Simulation summary

r²SCAN+rVV10 predicts that a surface O atom (bonded to 2 Ga, and to Hf of the adsorbate; 0.2 Å below the adsorbate-free surface's top heavy atom) beside intact adsorbed HfCp(NMe2)3 on bare, unpassivated amorphous InGaZnO4 (coverage 0.86 per nm²) (remark: one small patch, and a learned potential made the glass) has a minimum bond distance r_min(O–Ga) of 1.83 Å, an O-Ga bond length (max) of 2.12 Å and a distance from surface O to the bonded Hf atom of the adsorbate of 2.09 Å.